DFT results

LaLuAl4 [R-3m, rhombohedral] by r²SCAN+rVV10 => direction-averaged CLTE at room temperature (full QHA with r2SCAN) 11.8 10⁻⁶/K, degree of cancellation of the positive thermal expansivity contribution by negative-γ phonon modes at room temperature (r2SCAN with dispersion correction) 0.00 %
GaCr4Te8 [F-43m, cubic] by DFT (r2SCAN) => direction-averaged CLTE at room temperature (full QHA with r2SCAN) 13.0 10⁻⁶/K, proportion of the positive part of the thermal expansion coefficient α at room temperature cancelled by phonons with Grüneisen parameter γ < 0, from the r2SCAN functional 0.00 %
Ga6MoO12 [R-3] by DFT (r2SCAN) => direction-averaged CLTE at room temperature (full QHA with r2SCAN) 11.8 10⁻⁶/K, proportion of the positive part of the thermal expansion coefficient α at room temperature cancelled by phonons with Grüneisen parameter γ < 0, from the r2SCAN functional 0.00 %
zinc blende ZnS by r²SCAN+rVV10 => direction-averaged CLTE at room temperature (full QHA with r2SCAN) 6.7 10⁻⁶/K, proportion of the positive part of the thermal expansion coefficient α at room temperature cancelled by phonons with Grüneisen parameter γ < 0, from the r2SCAN functional 12 % [measured: linear thermal expansion coefficient 7 10⁻⁶/K (zincblende)]
BaTiSi3O9 [P-6c2] by DFT (r2SCAN) => direction-averaged CLTE at room temperature (full QHA with r2SCAN) 3.5 10⁻⁶/K, proportion of the positive part of the thermal expansion coefficient α at room temperature cancelled by phonons with Grüneisen parameter γ < 0, from the r2SCAN functional 15 %
pilsenite (Bi4Te3) by r²SCAN+rVV10 => direction-averaged CLTE at room temperature (full QHA with r2SCAN) 15.5 10⁻⁶/K, degree of cancellation of the positive thermal expansivity contribution by negative-γ phonon modes at room temperature (r2SCAN with dispersion correction) 0.00 %
AgInSeS [Cc, monoclinic] by r²SCAN+rVV10 => direction-averaged CLTE at room temperature (full QHA with r2SCAN) 3.4 10⁻⁶/K, proportion of the positive part of the thermal expansion coefficient α at room temperature cancelled by phonons with Grüneisen parameter γ < 0, from the r2SCAN functional 62 %, lowest principal thermal expansivity at room temperature from r²SCAN -3.4 10⁻⁶/K, largest principal value of the r²SCAN thermal expansion tensor at room temperature 8.0 10⁻⁶/K, minimum axial CTE at room temperature (r2SCAN+vdW) -3.4 10⁻⁶/K
BaSi6N8 [Imm2, orthorhombic] by DFT (r2SCAN) => direction-averaged CLTE at room temperature (full QHA with r2SCAN) 3.2 10⁻⁶/K, proportion of the positive part of the thermal expansion coefficient α at room temperature cancelled by phonons with Grüneisen parameter γ < 0, from the r2SCAN functional 2 %
Zn3BeS4 [R3m, rhombohedral] by r²SCAN+rVV10 => direction-averaged CLTE at room temperature (full QHA with r2SCAN) 7.1 10⁻⁶/K, proportion of the positive part of the thermal expansion coefficient α at room temperature cancelled by phonons with Grüneisen parameter γ < 0, from the r2SCAN functional 11 %, adiabatic barocaloric coefficient dT/dp at room temperature from r2SCAN with van der Waals corrections 3.14 K/GPa
rock-salt SnTe [Fm-3m] by r²SCAN+rVV10 => direction-averaged CLTE at room temperature (full QHA with r2SCAN) 32.9 10⁻⁶/K, proportion of the positive part of the thermal expansion coefficient α at room temperature cancelled by phonons with Grüneisen parameter γ < 0, from the r2SCAN functional 0.00 % [measured: linear thermal expansion coefficient 21 10⁻⁶/K (cubic, 270 K)]
Ca2Pd3O8 [C2/m, monoclinic] by DFT (r2SCAN) => direction-averaged CLTE at room temperature (full QHA with r2SCAN) 6.0 10⁻⁶/K, proportion of the positive part of the thermal expansion coefficient α at room temperature cancelled by phonons with Grüneisen parameter γ < 0, from the r2SCAN functional 5 %
ZnIn2GeN4 [I-42m, tetragonal] by DFT (r2SCAN) => direction-averaged CLTE at room temperature (full QHA with r2SCAN) 4.7 10⁻⁶/K, proportion of the positive part of the thermal expansion coefficient α at room temperature cancelled by phonons with Grüneisen parameter γ < 0, from the r2SCAN functional 2 %
YGG garnet by DFT (r2SCAN) => direction-averaged CLTE at room temperature (full QHA with r2SCAN) 7.4 10⁻⁶/K, proportion of the positive part of the thermal expansion coefficient α at room temperature cancelled by phonons with Grüneisen parameter γ < 0, from the r2SCAN functional 0.00 % [measured: linear thermal expansion coefficient 4.5 10⁻⁶/K (garnet, single crystal, approximate literature average)]
CsDyCdTe3 [Cmcm] by r²SCAN+rVV10 => direction-averaged CLTE at room temperature (full QHA with r2SCAN) 23.5 10⁻⁶/K, proportion of the positive part of the thermal expansion coefficient α at room temperature cancelled by phonons with Grüneisen parameter γ < 0, from the r2SCAN functional 0.00 %, adiabatic barocaloric coefficient dT/dp at room temperature from r2SCAN with van der Waals corrections 16.71 K/GPa
LuMoO4 [P-1, triclinic] by DFT (r2SCAN) => direction-averaged CLTE at room temperature (full QHA with r2SCAN) 5.9 10⁻⁶/K, proportion of the positive part of the thermal expansion coefficient α at room temperature cancelled by phonons with Grüneisen parameter γ < 0, from the r2SCAN functional 3 %
La3MgO [Pm-3m, cubic] by r²SCAN+rVV10 => direction-averaged CLTE at room temperature (full QHA with r2SCAN) 11.1 10⁻⁶/K, degree of cancellation of the positive thermal expansivity contribution by negative-γ phonon modes at room temperature (r2SCAN with dispersion correction) 0.00 %
L12 LaPd3 [Pm-3m] by DFT (r2SCAN) => direction-averaged CLTE at room temperature (full QHA with r2SCAN) 16.2 10⁻⁶/K, proportion of the positive part of the thermal expansion coefficient α at room temperature cancelled by phonons with Grüneisen parameter γ < 0, from the r2SCAN functional 0.00 %
wurtzite-stannite Cu2MgSiS4 by r²SCAN+rVV10 => direction-averaged CLTE at room temperature (full QHA with r2SCAN) 8.8 10⁻⁶/K, proportion of the positive part of the thermal expansion coefficient α at room temperature cancelled by phonons with Grüneisen parameter γ < 0, from the r2SCAN functional 3 %, mismatch in average coefficient of linear thermal expansion at room temperature against a target of 17 × 10⁻⁶/K (r2SCAN with van der Waals corrections) 8.53 10⁻⁶/K
CdAl4As4S [R3m, rhombohedral] by DFT (r2SCAN) => direction-averaged CLTE at room temperature (full QHA with r2SCAN) 4.7 10⁻⁶/K, proportion of the positive part of the thermal expansion coefficient α at room temperature cancelled by phonons with Grüneisen parameter γ < 0, from the r2SCAN functional 23 %
orthorhombic perovskite calcium hafnium oxide by DFT (r2SCAN) => direction-averaged CLTE at room temperature (full QHA with r2SCAN) 8.2 10⁻⁶/K, proportion of the positive part of the thermal expansion coefficient α at room temperature cancelled by phonons with Grüneisen parameter γ < 0, from the r2SCAN functional 0.00 %, lowest principal thermal expansivity at room temperature from r²SCAN 2.3 10⁻⁶/K, largest principal value of the r²SCAN thermal expansion tensor at room temperature 12.2 10⁻⁶/K [measured: linear thermal expansion coefficient 7 10⁻⁶/K (283 to 1573 K)]
monoclinic niobium(IV) telluride [C2/m, monoclinic] by r²SCAN+rVV10 => direction-averaged CLTE at room temperature (full QHA with r2SCAN) 16.6 10⁻⁶/K, proportion of the positive part of the thermal expansion coefficient α at room temperature cancelled by phonons with Grüneisen parameter γ < 0, from the r2SCAN functional 0.00 %, product of the modulus of elasticity E and the squared mean coefficient of linear thermal expansion at room temperature from r2SCAN with van der Waals corrections 13.3 J/(m³ K²)
LiRhAl3 [Cmcm, orthorhombic] by r²SCAN+rVV10 => direction-averaged CLTE at room temperature (full QHA with r2SCAN) 13.0 10⁻⁶/K, proportion of the positive part of the thermal expansion coefficient α at room temperature cancelled by phonons with Grüneisen parameter γ < 0, from the r2SCAN functional 0.00 %
α-GeTe [R3m] by r²SCAN+rVV10 => direction-averaged CLTE at room temperature (full QHA with r2SCAN) 15.9 10⁻⁶/K, proportion of the positive part of the thermal expansion coefficient α at room temperature cancelled by phonons with Grüneisen parameter γ < 0, from the r2SCAN functional 4 % [measured: linear thermal expansion coefficient 23 10⁻⁶/K (298 K)]
K2MnSe2 [Ibam, orthorhombic] by r²SCAN+rVV10 => direction-averaged CLTE at room temperature (full QHA with r2SCAN) 23.7 10⁻⁶/K, proportion of the positive part of the thermal expansion coefficient α at room temperature cancelled by phonons with Grüneisen parameter γ < 0, from the r2SCAN functional 5 %
CaAl2Si6O16 [P1, triclinic] by DFT (r2SCAN) => direction-averaged CLTE at room temperature (full QHA with r2SCAN) 0.5 10⁻⁶/K, proportion of the positive part of the thermal expansion coefficient α at room temperature cancelled by phonons with Grüneisen parameter γ < 0, from the r2SCAN functional 84 %
B20 MnSi [P213] by DFT (r2SCAN) => direction-averaged CLTE at room temperature (full QHA with r2SCAN) 9.8 10⁻⁶/K, proportion of the positive part of the thermal expansion coefficient α at room temperature cancelled by phonons with Grüneisen parameter γ < 0, from the r2SCAN functional 0.00 %
In4AsP3 [Amm2, orthorhombic] by DFT (r2SCAN) => direction-averaged CLTE at room temperature (full QHA with r2SCAN) 5.2 10⁻⁶/K, proportion of the positive part of the thermal expansion coefficient α at room temperature cancelled by phonons with Grüneisen parameter γ < 0, from the r2SCAN functional 19 %
MgTi3N4 [Pm-3m, cubic] by DFT (r2SCAN) => direction-averaged CLTE at room temperature (full QHA with r2SCAN) 8.6 10⁻⁶/K, proportion of the positive part of the thermal expansion coefficient α at room temperature cancelled by phonons with Grüneisen parameter γ < 0, from the r2SCAN functional 0.00 %
Sr2VO4 [I4/mmm, tetragonal] by DFT (r2SCAN) => direction-averaged CLTE at room temperature (full QHA with r2SCAN) 13.6 10⁻⁶/K, proportion of the positive part of the thermal expansion coefficient α at room temperature cancelled by phonons with Grüneisen parameter γ < 0, from the r2SCAN functional 0.00 %, mismatch between the r2SCAN average linear thermal expansion coefficient over 300–1000 K and 11 × 10⁻⁶/K 3.02 10⁻⁶/K
BaLa2ZnO5 [I4/mcm] by DFT (r2SCAN) => direction-averaged CLTE at room temperature (full QHA with r2SCAN) 15.2 10⁻⁶/K, proportion of the positive part of the thermal expansion coefficient α at room temperature cancelled by phonons with Grüneisen parameter γ < 0, from the r2SCAN functional 0.00 %
tetragonal Fe2B [I4/mcm] by DFT (r2SCAN) => direction-averaged CLTE at room temperature (full QHA with r2SCAN) 10.1 10⁻⁶/K, proportion of the positive part of the thermal expansion coefficient α at room temperature cancelled by phonons with Grüneisen parameter γ < 0, from the r2SCAN functional 0.00 % [measured: linear thermal expansion coefficient 7.85 10⁻⁶/K (CuAl2 type)]
Ni2ZnSi2 [P-3m1] by DFT (r2SCAN) => direction-averaged CLTE at room temperature (full QHA with r2SCAN) 12.2 10⁻⁶/K, proportion of the positive part of the thermal expansion coefficient α at room temperature cancelled by phonons with Grüneisen parameter γ < 0, from the r2SCAN functional 0.00 %